PdIn in P4/mmm, neutral Pd vacancy, under +1% of biaxial strain in the (001) plane, 32-atom cell, In-rich | DFT-PBE | formation energy -0.11 eV
Ge5SiC2 in P3m1, neutral Ge vacancy (next to 3 Ge and 1 Si), 32-atom cell, from the pure elements | DFT-PBEsol (remark: doubtful) | formation energy -0.33 eV
2H-PbI2 in P-3m1, neutral Pb vacancy, under -3% of biaxial strain in the (0001) plane, 27-atom cell, Pb-rich | DFT (LDA) (remark: doubtful: it includes the strain energy of another functional's geometry) | formation energy 3.28 eV
NaGaSe$_2$ in I4/mcm, neutral selenium vacancy, 32-atom cell, from the pure elements | DFT (LDA) (remark: doubtful: it includes the strain energy of another functional's geometry) | formation energy 2.61 eV
ordered Ga$_{0.6}$Al$_{0.4}$As$_{0.4}$Sb$_{0.6}$ in Cm, neutral arsenic vacancy, 30-atom cell, from the pure elements | DFT-PBE (remark: doubtful: it includes the strain energy of another functional's geometry) | formation energy 2.53 eV
W4S3Se5 in P3m1, neutral W vacancy (site 1 of 4), 36-atom cell, from the pure elements | MACE-MPA-0+D3(BJ) (machine-learned potential) | formation energy 3.14 eV
LiSb in P4/mmm, neutral native antimony interstitial, 32-atom cell, Li-rich | DFT (r2SCAN) (remark: doubtful) | formation energy 2.89 eV
Ga$_4$Al$_2$N$_3$P$_3$ in P3m1, neutral phosphorus vacancy (site 2 of 3), 36-atom cell, from the pure elements | PET-OMat-S (machine-learned potential) | formation energy 1.53 eV
HfSiO$_4$ (hafnium silicate) in F-43m, neutral hafnium vacancy, 24-atom cell, from the pure elements | AM05 (remark: doubtful: it includes the strain energy of another functional's geometry) | formation energy 18.33 eV
rock-salt tin monophosphide, neutral oxygen interstitial, 32-atom cell, from the pure elements | DFT-PBEsol (remark: doubtful) | formation energy -1.25 eV
CsLaZnTe3 in Cmcm, neutral La vacancy, 36-atom cell, from the pure elements | PET-OMat-S+D3(BJ) (machine-learned potential) | formation energy 6.52 eV
HfTi$_2$C$_3$ in P-3m1, neutral titanium vacancy, 24-atom cell, from the pure elements | SevenNet-l3i5 (machine-learned potential) | formation energy 8.11 eV
vanadium dioxide(R), neutral vanadium vacancy, 24-atom cell, O-rich | DFT-PBEsol | formation energy -2.58 eV
CaF2 in Fm-3m, neutral H interstitial, 24-atom cell, Ca-rich | DFT-PBE (remark: doubtful: it includes the strain energy of another functional's geometry) | formation energy 2.64 eV
SrSc$_2$ZrO$_6$ in Pmc2$_1$, neutral oxygen vacancy (site 4 of 4), 40-atom cell, from the pure elements | r2SCAN+rVV10 (remark: doubtful: it includes the strain energy of another functional's geometry) | formation energy 6.46 eV
BaSr$_2$P$_2$O$_8$ in R-3m, neutral phosphorus vacancy, 26-atom cell, from the pure elements | DFT-PBE | formation energy 13.04 eV